Calculations on a Sn atom occupying a Hf lattice site in monoclinic hafnium oxide (net spin 1 μB at charge +1 and 0 μB at charge 0) with DD-r2SCAN (remark: the host also self-traps holes; from an extrapolated curve; such barriers missed their lab check, and real ones can be far lower) yield an E_b,p (classical, CC diagram, q = 0 before capture) of 0.06 eV and a Marcus barrier for hole capture in charge state 0 of 0.07 eV.

Calculations on a Se atom occupying an O lattice site in alpha-quartz silica in P3_221 (net spin 2 μB at charge +2 and 1 μB at charge +1, in a metastable form at charge +1) with r2SCAN meta-GGA (remark: the spin is unsure; the carrier changes its orbital on the way; such barriers missed their lab check, and real ones can be far lower) yield an E_b,p (classical, CC diagram, q = +1 before capture) of 0.01 eV and a Marcus barrier for hole capture in charge state +1 of 0.01 eV.

With HSE06 hybrid DFT, we obtain for W at an interstitial site in hexagonal gallium nitride (net spin 1 μB at charge +3 and 2 μB at charge +2, in a metastable form at charge +3) (remark: the carrier changes its orbital on the way; from an extrapolated curve; such barriers missed their lab check, and real ones can be far lower) an E_b,p (classical, CC diagram, q = +2 before capture) of 0.17 eV.

With HSE06 hybrid DFT, we obtain for the vacancy-O pair (V_Si–O_i) in c-silicon (net spin 0 μB at charge 0 and 1 μB at charge -1) (remark: from an extrapolated curve; such barriers missed their lab check, and real ones can be far lower) a classical activation energy for electron capture at charge 0, from the CC diagram of 0.01 eV.

With HSE06 hybrid DFT, we obtain for a Cu atom occupying a Si lattice site in 4H-silicon carbide in P6_3mc (on the hexagonal site of Si, net spin 3 μB at charge 0 and 2 μB at charge -1) (remark: from an extrapolated curve; such barriers missed their lab check, and real ones can be far lower) a classical activation energy for electron capture at charge 0, from the CC diagram of 2.26 eV.

With r2SCAN meta-GGA, we obtain for a Se atom occupying a N lattice site in β-silicon nitride in P6_3/m (on the N site with 3 Si neighbours at a mean 1.73 Å, net spin 1 μB at charge +2 and 0 μB at charge +1, in a metastable form at charge +1) (remark: one charge would lose its carrier to a band; such barriers missed their lab check, and real ones can be far lower) an E_b,p (classical, CC diagram, q = +1 before capture) of 0.24 eV.

Calculations on N at an interstitial site in β-gallium oxide (net spin 2 μB at charge +1 and 1 μB at charge 0, in a metastable form at charge +1) with r2SCAN meta-GGA (remark: the host also self-traps holes; from an extrapolated curve; such barriers missed their lab check, and real ones can be far lower) yield an E_b,p (classical, CC diagram, q = 0 before capture) of 0.01 eV.